First-principles data

Q: What does r2SCAN+rVV10 give for N2O on 4H-SiC(0001) terminated by one H atom per surface Si atom (coverage 1.02 per nm², intact) (remark: at best metastable, as a reacted form is lower in r2SCAN+rVV10)?
A: The nearest nonbonded approach of adsorbate N to surface H is 2.88 angstrom, the largest Δd(N-O) on adsorption is 0.001 angstrom and the largest N-N bond length change, adsorbed minus free molecule is 0.000 angstrom.

Task: estimate the r2SCAN+rVV10 result for N2 adsorbed on α-cristobalite SiO2(101) with 4.9 single silanols per nm² (coverage 0.61 per nm², intact).
Answer: nearest nonbonded approach of adsorbate N to surface H 2.44 angstrom and largest N-N bond length change, adsorbed minus free molecule 0.000 angstrom

Task: estimate the r2SCAN+rVV10 result for N2O adsorbed on AlN(0001) with NH2 on 3/4 of the top Al atoms and NH3 on the remaining 1/4 (coverage 1.00 per nm², intact) (remark: the slab has an unscreened polarization field).
Answer: nearest nonbonded approach of adsorbate N to surface H 2.58 angstrom, largest N-N bond length change, adsorbed minus free molecule 0.000 angstrom and largest Δd(N-O) on adsorption 0.000 angstrom

Task: estimate the r2SCAN+rVV10 result for Sn(NMe2)4 adsorbed on Si0.5Ge0.5(100)-(2×1), with one H on each dimer atom (coverage 0.82 per nm², intact) (remark: one random arrangement of the alloy; at best metastable, as a reacted form is lower in r2SCAN+rVV10).
Answer: nearest nonbonded approach of adsorbate N to surface H 2.45 angstrom

Q: What does r2SCAN+rVV10 give for benzotriazole adsorbed on diamond(100)-(2×1), with one H on each dimer atom (coverage 0.99 per nm², intact)?
A: The nearest nonbonded approach of adsorbate N to surface H is 2.68 angstrom.

Q: What does r2SCAN+rVV10 give for SiMe3(NMe2) adsorbed on Si(100)-(2×1), with one NH2 and one H on each dimer, and every NH2 on the same side of the row (coverage 0.85 per nm², intact)?
A: The nearest nonbonded approach of adsorbate N to surface H is 2.51 angstrom.